First-principles data

transition-state theory on r2SCAN+rVV10 predicts that the reaction Hf(MeCp)2Me(OMe) → C14H19HfO* + H* (by C-H scission; Hf(MeCp)2Me(OMe) = methoxo(methyl)bis(methylcyclopentadienyl)hafnium) on bare W(110) (1.13 nm² cell, gas at 10 Pa) (remark: this method missed its lab check on sticking probabilities; crowded by its periodic images; with estimated vibrations) has a log k$_b$ (base 10, backward reaction, s⁻¹) at 250 °C of 3.1 and a log10 of the fraction of impinging molecules that react at 250 °C of 0.0.